First-principles data

IrPd7 (Fm-3m) by DFT-HSE06 -> density of states within about 0.4 eV of the Fermi energy 1.145 states/eV per atom
titanium vanadium tin sulfide (TiVSnS6) (R3), freestanding sheet, 2L by DFT (LDA) (remark: doubtful: the cells may differ in a second way, such as a distortion that only some of them made, so their differences needn't come from the stated change) -> electron work function 6.06 eV
ordered Mg0.375Cd0.625Te (Pm) by DFT-HSE06 -> computed largest energy gap near the Fermi level 2.020 eV, computed HOMO-LUMO gap 2.020 eV
tantalum niobium molybdenum carbide (TaNbMo2C3) (R3m), neutral molybdenum vacancy (3-fold site), calculated in a cell of 28 atoms by DFT-r2SCAN -> mean radial shift ⟨Δr⟩ of the defect's first neighbours (negative if inward) -0.065 angstrom, largest atomic shift in the host crystal 0.087 angstrom
La2ScZrAs4 (P2/m), neutral Sc vacancy, 32-atom cell by DFT-r2SCAN -> density of states within about 0.4 eV of the Fermi energy 0.209 states/eV per atom
LaInAl (P31m), neutral In vacancy, 27-atom cell, from the pure elements by r2SCAN+SOC (remark: doubtful: it includes the strain energy of another functional's geometry) -> ΔEf 1.91 eV
W2Al5 intermetallic (P4/mbm), (100) slab, slab thickness = 4.6 Å by DFT-r2SCAN -> specific surface energy 2.09 J/m²
SrLa2Bi9 intermetallic (P4/mmm), neutral bismuth vacancy (site 3 of 4), vs. pure elements, 24 atoms/cell by DFT-HSE06 (remark: doubtful: it includes the strain energy of another functional's geometry) -> ΔEf 0.67 eV
CaMgZn2Al intermetallic (I-4m2), (100) slab, slab thickness = 8.4 Å by DFT (LDA) (remark: doubtful: it includes the strain energy of another functional's geometry) -> specific surface energy 1.01 J/m²
Sn2HfS2Se4 (C2/m) by PET-OMat-S+D3(BJ) (machine-learned potential) (remark: without LO-TO splitting) -> highest phonon wavenumber at q = 0 (without LO–TO splitting) 298 1/cm
Pd2Al intermetallic (Pnma) by v2-sregTM -> density of states within about 0.4 eV of the Fermi energy 0.357 states/eV per atom
NbAu intermetallic (Cmme), (100) slab, slab thickness = 3.6 Å by HSEsol+SOC -> density of states within about 0.2 eV of the Fermi energy 0.510 states/eV per atom
cobalt gallium germanide (CoGaGe) (P4/nmm), (100) slab, slab thickness = 3.9 Å by DFT-HSE06 -> density of states within about 0.2 eV of the Fermi energy 0.222 states/eV per atom, spin polarization around the Fermi energy 8.16 %
Na2HSI (P2_1/m), chlorine atom occupying a sulfur lattice site, 1 out of 8 by DFT-HSE06 (remark: doubtful: two programs disagree under PBEsol) -> highest spin magnetic moment among all atomic sites 0.622 μB
strontium platinum palladium silicide (Sr2Pt3PdSi4) (P-4m2), neutral antisite palladium on the silicon sublattice (site 1 of 3), vs. pure elements, 30 atoms/cell by DFT-PBEsol -> ΔEf 1.01 eV
BaSn5Te6 (C2/m) by OFR2 -> computed direct gap Eg,dir 0.602 eV
Ga4AlBN4Bi2 (Cm) by vdW-DF3-opt2 -> density of states within about 0.4 eV of the Fermi energy 0.220 states/eV per atom
barium hafnium oxide (Ba2Hf3O8) (C2/m), (110) slab, slab thickness = 17.1 Å by DFT-HSE06 -> computed Eg 4.83 eV
yttrium niobium silicide (YNbSi) (I4/mmm), (100) slab, slab thickness = 7.9 Å by DFT-r2SCAN -> electron work function 3.52 eV
Co7CuAg2 (Amm2) by DFT-PBEsol -> V/N 11.9 Å^3/atom
BaSrCa2Cu intermetallic (P2/m) by DFT-PBEsol -> density of states within about 0.4 eV of the Fermi energy 1.030 states/eV per atom
Ti4MoCu3 intermetallic (P4/mmm) by DFT-r2SCAN -> cell length a 3.136 angstrom, c-axis length 12.01 angstrom
Mn2Ag2AsS6 (C2/m), (110) surface, 15.2 Å film by DFT-HSE06 (remark: not the ground state; doubtful: it includes the strain energy of another functional's geometry) -> specific surface energy 0.17 J/m²
ordered Zn0.5Hg1.5GeTe4 (C2) by MS0 (remark: doubtful: it includes the strain energy of another functional's geometry) -> alloy formation enthalpy from the I-4 parent compounds Hg2GeTe4 and Zn2GeTe4 6.516 meV/atom
Au3NiKC6N6 (P312), boron atom occupying a carbon lattice site, 1 out of 12 by DFT-HSE06 -> c-axis length 7.492 angstrom, mean nearest-neighbor distance dNN of the dopant site 1.298 angstrom, per-atom volume change ΔV/V0 -1.052 %
SrMnNiAs2 (I-4m2), Cr substituting for Mn, 1 in 5 by DFT-PBEsol -> density of states within about 0.4 eV of the Fermi energy 0.687 states/eV per atom, spin polarization around the Fermi energy 19.52 %, total magnetic moment per cell 13.48 μB, highest spin magnetic moment among all atomic sites 2.839 μB
Ru6CuRhAl16 intermetallic (C2/m) by vdW-DF-C09 -> computed Eg 0.00 eV
yttrium palladium arsenide (YPdAs) (P31m), neutral palladium vacancy, vs. pure elements, 27 atoms/cell by MACE-MPA-0 (machine-learned potential) -> ΔEf 1.06 eV
hafnium indium gallium nitride (Hf6InGaN) (P3m1) by DFT-PBEsol -> heat of formation -0.61 eV atom⁻¹
ZnLi2SiS4 (C2) by DFT-PBEsol -> strong optical absorption onset E_onset at 10 μm⁻¹ 4.078 eV, reflectivity R(λ = 589 nm) 17.64 %, index of refraction n for 589 nm light 2.449, k (589 nm) 0.000, index of refraction n for 193 nm light 2.368, k (193 nm) 1.496
Sn2Pb3S3Se2 (Cm), antimony atom occupying a selenium lattice site (next to 6 Pb), 1 out of 6 by DFT (LDA) (remark: doubtful: it includes the strain energy of another functional's geometry) -> substitution energy 1.77 eV
MgPtAs (F-43m), (110) surface, 8.6 Å film by r2SCAN+SOC (remark: doubtful: it includes the strain energy of another functional's geometry) -> specific surface energy 0.93 J/m²